DFT results

trigonal platinum disulfide (PtS2) (P-3m1) (ε_[1-100] = +0.8%, uniaxial) was studied in PET-MAD-S 1.6+D3(BJ) (machine-learned potential) (remark: doubtful: it relaxed to a cell whose proportions differ from the given one's by over 8%), where its lowest optical-branch frequency at the BZ center (negative for an imaginary mode) equals 302.7 cm⁻¹.

Within PBE+D3(BJ), orthorhombic PbBaPI (Pmm2) is found to have a lowest optical-branch frequency at the BZ center (negative for an imaginary mode) of -35.89 cm⁻¹.

Within PET-OMat-S (machine-learned potential), SnSi3 (P-4m2) (+3% biaxial strain in the (001) plane, other dimensions held) is found to have a lowest optical-branch frequency at the BZ center (negative for an imaginary mode) of 107.7 cm⁻¹.

orthorhombic PbTlCl2Br (Pmma) was studied in DFT (LDA), where its lowest optical-branch frequency at the BZ center (negative for an imaginary mode) equals -42.41 cm⁻¹.